Calculated properties

1. the reaction Al(N(CH3)2)2(iPr-amd)* → Al(N(CH3)2)(iPr-amd)* + N(CH3)2* on Al-terminated NiAl(100), iPr-amd: N,N'-diisopropylacetamidinate: rev-vdW-DF2 Al–N distance in the transition state, breaking bond 2.75 Å, magnitude of the TS imaginary frequency with the slab atoms held fixed 51 cm^-1, ΔZPE‡ (forward) 0.00 eV
2. reaction AlH(N(CH3)2)2* → AlH(N(CH3)2)* + N(CH3)2* on Al/Cu-terminated θ-CuAl2(101): rev-vdW-DF2 Al–N distance in the transition state, breaking bond 2.97 Å, magnitude of the TS imaginary frequency with the slab atoms held fixed 95 cm^-1, q_Bader(ads) at the TS -0.63 e, ΔZPE‡ (forward) -0.07 eV